Calculated properties

compound, case, functional, remark, initial-state O 1s binding-energy shift (relative to its element's mean in the defect-free film) [eV], initial-state O 1s binding-energy shift (relative to the same atom without the defect) [eV]
amorphous ternary oxide containing gallium and zinc in a mole ratio of 5 to 1, "O atom (bonded to 3 Ga; 3.69 Å from the defect) at interstitial H (charge -1; as a hydroxyl; nearest metals Ga at 2.5 Å, Zn at 2.5 Å, Ga at 2.6 Å, Ga at 2.7 Å and Ga at 2.9 Å)", r2SCAN, "not checked against measurements; a learned potential made the glass; metals trap two of the electrons; without the cell's charged background, about 0.2 eV higher per unit of positive charge; with the core hole its sign may differ", 0.24, -0.08